DFT-r2SCAN predicts that GaIn6N2Sb5 (R3m, no. 160) has a crystal density of 5.767 g/cm³, an average nearest-neighbour interatomic distance of 2.525 Å, a cell length a of 4.334 Å, a c-axis lattice parameter of 74.09 Å and a ⟨d⟩ from the N site to its 4 NNs of 2.402 Å.

DFT-PBEsol predicts that Al4AsSb3 (Fmm2, no. 42) has an atomic volume of 27.6 Å³/atom.

LMBJ gives Na3TeF (Pm-3m, no. 221) (+1.5% (001) biaxial strain) a hole effective mass (harmonic mean over directions) of 1.129 mₑ.

DFT-PBEsol gives NiIr7 (Fm-3m, no. 225) a density of states within about 0.2 eV of the Fermi energy of 1.106 states/eV per atom, a spin polarisation of the electronic states near the Fermi level of 2.23 %, a Hill-averaged shear modulus G_H of 210.4 GPa, an E_Hill of 529.4 GPa, an elastic modulus C11 of 575.5 GPa and an elastic modulus C12 of 258.7 GPa.

AM05 gives InPbI3 (Cmcm) a ΔE_f of -0.84 eV atom⁻¹.

HSE06+D3 predicts that C8H10N14O4 (P-1, no. 2) (+1% (001) biaxial strain) has a calculated direct band gap of 3.456 eV.

DFT-r2SCAN predicts that AlCr4Mo (F-43m, no. 216) (+1.5% [110] uniaxial strain) has a crystal density of 7.191 g/cm³, an average nearest-neighbour interatomic distance of 2.504 Å, a shortest Al–neighbor distance in the first coordination shell of 2.772 Å, a d_max from Al to its first coordination shell of 2.934 Å and a mean transverse strain ε_trans of -0.443 %.

PBEsol+DMFT predicts that NiPdCo4 (P-6m2, no. 187) has a largest local d moment surviving at long times in the paramagnet of 1.113 μ_B, a maximum instantaneous local moment of a d shell of 1.724 μ_B and a ratio of the quasiparticle effective mass to the band mass of 2.550.

DFT-PBEsol predicts that HNiOF (R3m, no. 160) (++−− spin pattern) has a total magnetic moment per atom of 0.00 μB/atom.

PET-OMat-S (machine-learned potential) predicts that AgPt4Mg (F-43m, no. 216) has a Hill-averaged shear modulus G_H of 40.34 GPa, an E_Hill of 111.3 GPa, an elastic modulus C11 of 190.2 GPa, an elastic modulus C12 of 136.8 GPa, an elastic modulus C44 of 53.17 GPa and a Poisson's ratio (Voigt–Reuss–Hill average) of 0.380.

DFT-HSE06 predicts that GaIn3P3As (Amm2, no. 38) has a calculated E_gap of 0.96 eV.

PET-MAD-S 1.6 (machine-learned potential) gives Ge4S2SeTe (R3m, no. 160) (R3m ordering, 30% unlike pairs) a ΔE_f of -0.12 eV atom⁻¹.